the reactant complex of the gas-phase ligand exchange TaH(CH3)2Cl2 + BH3 → TaH2(CH3)Cl2 + BH2CH3 (singlet) was studied in ωB97M-V//ωB97X-D3(BJ) (remark: not checked against measurements), where its enthalpy relative to the separated reactants at 298 K equals -142.4 kJ/mol.
the reactant complex of the gas-phase reaction Ru(cyclo[CHCHCHCHN])(EtCp) + Si(O)(OSiH3)3 → Ru(cyclo[C(CHCH3)CHCHCHCH])(cyclo[CHCHCHCHN]) + Si(OH)(OSiH3)3 (doublet; second reactant: a molecular model of a non-bridging oxygen, which is an Si-O radical; surface modeled: silica) was studied in ωB97M-V//ωB97X-D3(BJ) (remark: not checked against measurements), where its enthalpy relative to the separated reactants at 298 K equals -121.6 kJ/mol.
Within ωB97M-V//ωB97X-D3(BJ), the pre-reaction complex of the gas-phase protolysis IrCl3 + HCOOH → Ir(HCOO)Cl2 + HCl (2S+1 = 3) (remark: not checked against measurements; strong spin-orbit coupling is left out) is found to have an enthalpy relative to the separated reactants at 298 K of -124.8 kJ/mol.
Within ωB97M-V//ωB97X-D3(BJ), an intermediate of the gas-phase insertion TiF4 + GeH2 → Ti(GeH2F)F3 (singlet, with both the old and the new bonds, off the path) (remark: not checked against measurements) is found to have an enthalpy relative to the separated reactants at 298 K of -58.2 kJ/mol.